Computed values

When the BiNb5 (1 0 0) surface [Cmmm, No. 65] (thickness t = 4.6 Å) is calculated with DFT-PBEsol, the work function φ is 4.35 eV.
When the Cu2TlCsCl4 (0 1 0) surface [I222, No. 23] (thickness t = 7.9 Å) is calculated with DFT-HSE06, the nearest-neighbor distance averaged over all atoms is 2.401 Å, the z_max − z_min of the slab's atomic positions is 6.670 Å and the shortest interatomic distance d_min is 2.109 Å.
When an Ag substitutional on Ta (Ag_{Ta}) in Ta2NiO6 [P4_2/mnm, No. 136] (25% Ag doping) is calculated with DD-RSH-CAM, the calculated energy separation between the highest filled and lowest empty states is 1.421 eV, the total spin moment per cell is 2 μB and the highest spin magnetic moment among all atomic sites is 1.147 μB.
We ran DFT-r2SCAN on Zn2Ag3CuSr4 [Cm, No. 8] and found that its cell volume per atom is 26.7 Å3/atom.
When the GaYb (1 1 0) surface [Pm-3m, No. 221] (thickness t = 10.0 Å) is calculated with DFT-r2SCAN, the work function φ is 3.09 eV.
Measurements on Mo3Te4 (R-3) find a band gap of 0 eV (hR15, a metal, no gap). When Mo3Te4 [R-3, No. 148] is calculated with AM05, the calculated widest DOS gap near the Fermi level E_F is 0.762 eV.
When a neutral P vacancy in LiNi2P2 [I4/mmm] (25-atom cell) is calculated with DFT-r2SCAN, the electronic density of states near the Fermi level (within about 0.4 eV) is 0.518 states/eV per atom.
When the neutral Y vacancy (V_{Y}) (next to 1 Sn and 5 Te) in SnY5Te4 [I4/m, No. 87] (30-site supercell, all Δμ = 0 relative to the elemental phases) is calculated with DFT (LDA) (remark: doubtful: it includes the strain energy of another functional's geometry), the defect formation energy is 1.50 eV.